DFT results

## ordered Ge$_{0.5}$Si$_{0.5}$O$_2$ (Cmmm, No. 65), +2% biaxial strain in the (001) plane
DFT-PBEsol results
computed minimum vertical band gap: 2.801 eV

## B$_3$As$_2$Sb (P3m1, No. 156), -2.4% uniaxial strain along [0001], other dimensions held
HSE06@PBE results
computed minimum vertical band gap: 2.204 eV

## Al2SeS (R3m)
PBE+D3(BJ) results
computed minimum vertical band gap: 2.415 eV

## GeTi$_3$O$_8$ (P2/m, No. 10)
PBEsol+U results
computed minimum vertical band gap: 1.928 eV